r2SCAN+U run on Fe2TiO5 (iron(III) titanate) (No. 15) finished: percent change in lattice parameter a per 1% change in volume = 0.40, per cent change in b-axis length for a unit-cell volume change of 1 per cent = 0.29, percent change in lattice parameter c per 1% change in volume = 0.37
r2SCAN run on Mn3Pt (P-4m2) finished: percent change in lattice parameter a per 1% change in volume = 0.31, percent change in lattice parameter c per 1% change in volume = 0.38
r2SCAN+U run on Sr6Ni5O15 (No. 155) finished: percent change in lattice parameter a per 1% change in volume = 0.39, percent change in lattice parameter c per 1% change in volume = 0.22
r2SCAN+rVV10 run on TiP2O6F2 (No. 164) finished: percent change in lattice parameter a per 1% change in volume = 0.02, percent change in lattice parameter c per 1% change in volume = 0.96
r2SCAN+rVV10 run on CuHg2AlSe4 (I-4) finished: percent change in lattice parameter a per 1% change in volume = 0.31, percent change in lattice parameter c per 1% change in volume = 0.38
r2SCAN run on ZrIn2 (I41/amd) finished: percent change in lattice parameter a per 1% change in volume = 0.33, percent change in lattice parameter c per 1% change in volume = 0.35
r2SCAN+rVV10 run on Te2SO7 (Pmn21) finished: percent change in lattice parameter a per 1% change in volume = 0.08, per cent change in b-axis length for a unit-cell volume change of 1 per cent = 0.12, percent change in lattice parameter c per 1% change in volume = 0.80
r2SCAN run on La2AlN3 (No. 15) finished: percent change in lattice parameter a per 1% change in volume = 0.47, per cent change in b-axis length for a unit-cell volume change of 1 per cent = 0.32, percent change in lattice parameter c per 1% change in volume = 0.21
r2SCAN+U run on srebrodolskite (dicalcium ferrite) finished: percent change in lattice parameter a per 1% change in volume = 0.37, per cent change in b-axis length for a unit-cell volume change of 1 per cent = 0.36, percent change in lattice parameter c per 1% change in volume = 0.28
r2SCAN+U run on MnSeO4 (manganese(II) selenate) (No. 62) finished: percent change in lattice parameter a per 1% change in volume = 0.07, per cent change in b-axis length for a unit-cell volume change of 1 per cent = 0.46, percent change in lattice parameter c per 1% change in volume = 0.47
r2SCAN run on LiNbF6 (lithium hexafluoroniobate) (No. 148) finished: percent change in lattice parameter a per 1% change in volume = 0.51, percent change in lattice parameter c per 1% change in volume = -0.01
r2SCAN run on Nb3SiC (Cmcm) finished: percent change in lattice parameter a per 1% change in volume = 0.31, per cent change in b-axis length for a unit-cell volume change of 1 per cent = 0.44, percent change in lattice parameter c per 1% change in volume = 0.26
r2SCAN run on KSr(CO3)F (potassium strontium fluorocarbonate) (No. 187) finished: percent change in lattice parameter a per 1% change in volume = 0.33, percent change in lattice parameter c per 1% change in volume = 0.35
r2SCAN run on BaSn3 (P63/mmc) (remark: In frozen waves, with the same functional and other k-points, the mode nearest to the one at 146 cm⁻¹ lies at 132, so that frequency is doubtful) finished: percent change in lattice parameter a per 1% change in volume = 0.38, percent change in lattice parameter c per 1% change in volume = 0.23
r2SCAN run on ZrFeP (No. 62) finished: percent change in lattice parameter a per 1% change in volume = 0.28, per cent change in b-axis length for a unit-cell volume change of 1 per cent = 0.26, percent change in lattice parameter c per 1% change in volume = 0.45
r2SCAN run on HTT lanthanum copper oxide finished: percent change in lattice parameter a per 1% change in volume = 0.35, percent change in lattice parameter c per 1% change in volume = 0.31